DFT results

When tetragonal La$_{2}$Sc$_{2}$Sn$_{2}$O [#139] is calculated with r2SCAN meta-GGA, the volume is 24 A^3/atom.